First-principles data

We ran PET-OMat-S (machine-learned potential) on Sr2MgCd3Sb2Bi2 (space group Cm, No. 8) and found that its B0 is 33 GPa. We ran SevenNet-l3i5+D3(BJ) (machine-learned potential) on Y4N2BrCl5 (space group Cm, No. 8) and found that its B0 is 34 GPa. When SrPdMnGe2 (space group I-4m2) is calculated with PET-OMat-S (machine-learned potential), the B0 is 82 GPa. We ran GGA-PBEsol on NbNiSi2 (niobium nickel silicide) (space group P4/nmm, No. 129) and found that its B0 is 185 GPa. When HfZr2W3N6 (hafnium zirconium tungsten nitride) (space group P3, No. 143) is calculated with PET-MAD-S 1.6 (machine-learned potential), the B0 is 284 GPa. We ran PET-OMAD-S (machine-learned potential) on LaAuSi (space group P63/mmc) and found that its B0 is 87 GPa. We ran SevenNet-0 (machine-learned potential) on intermetallic TaPd2Au (space group Fmmm, No. 69) and found that its B0 is 209 GPa. We ran MACE-MPA-0 (machine-learned potential) on BaCaSnP2 (barium calcium tin phosphide) (space group Cmc21, No. 36) and found that its B0 is 42 GPa. When Ca2Cu3Ge (calcium copper germanide) (space group P63/mmc, No. 194) is calculated with PET-MAD-S 1.6 (machine-learned potential), the B0 is 69 GPa. We ran optB88-vdW on RbTlIn2I4 (rubidium thallium indium iodide) (space group P2/m, No. 10) and found that its B0 is 15 GPa. We ran MACE-MPA-0 (machine-learned potential) on VNi2Al3 (space group P4/mmm) and found that its B0 is 147 GPa. We ran PET-OMat-S (machine-learned potential) on Tl5BiSe4 (space group C2/m) and found that its B0 is 12 GPa. When Sc7Ga5Ge6O30 (space group P1) is calculated with GGA-PBEsol, the B0 is 153 GPa. When Sc5Sb2P2Se (space group C2/m, No. 12) is calculated with PET-OMat-S (machine-learned potential), the B0 is 78 GPa. When intermetallic Pd2AuBi4 (space group R-3m, No. 166) is calculated with GGA-PBEsol, the B0 is 90 GPa. We ran GGA-PBEsol on Zr3PtN (zirconium platinum nitride) (space group Cmcm, No. 63) and found that its B0 is 183 GPa. When Ti3VFe4 (space group P4/mmm) is calculated with GGA-PBEsol, the B0 is 217 GPa. When La4Co3NiO10 (space group P-1) is calculated with MACE-MPA-0 (machine-learned potential), the B0 is 107 GPa. When CaPdAlSi2 (calcium palladium aluminum silicide) (space group I-4m2, No. 119) is calculated with GGA-PBEsol, the B0 is 102 GPa. When YAgSe2 (yttrium silver selenide) (space group P-421m, No. 113) is calculated with GGA-PBEsol, the B0 is 58 GPa. When intermetallic HfTa5Mo6 (space group Immm, No. 71) is calculated with PET-MAD-S 1.6 (machine-learned potential), the B0 is 178 GPa. We ran PET-OMat-S (machine-learned potential) on Hg2MgZnSe4 (mercury magnesium zinc selenide) (space group I-4, No. 82) and found that its B0 is 45 GPa. When BN (cubic, F-43m) is measured, the bulk modulus is 387 GPa. When boron nitride (space group P-6m2, No. 187) is calculated with r²SCAN+rVV10, the B0 is 149 GPa. When SrCa3Pd2Ni2As8 (space group Cm, No. 8) is calculated with MACE-MPA-0 (machine-learned potential), the B0 is 68 GPa. When Sn4Ge6SiC (space group Cm, No. 8) is calculated with GGA-PBEsol, the B0 is 64 GPa. When intermetallic CrFePd2Pt4 (space group P4/mmm, No. 123) is calculated with MACE-MPA-0 (machine-learned potential), the B0 is 216 GPa. When Y5P4Sb (space group R-3m, No. 166) is calculated with GGA-PBEsol, the B0 is 86 GPa. We ran SevenNet-l3i5 (machine-learned potential) on CaAgO2 (calcium silver oxide) (space group C2/m, No. 12) and found that its B0 is 82 GPa. We ran GGA-PBEsol on Cs2TaI6 (cesium tantalum iodide) (space group Fm-3m, No. 225) and found that its B0 is 12 GPa. We ran LDA on CdZnSi2As4 (space group I-4) and found that its B0 is 74 GPa. When Ba2NiO4 (barium nickel oxide) (space group I4/mmm, No. 139) is calculated with GGA-PBEsol, the B0 is 103 GPa. When Al4GaN3As2 (space group P1, No. 1) is calculated with PET-OMat-S+D3(BJ) (machine-learned potential), the B0 is 123 GPa.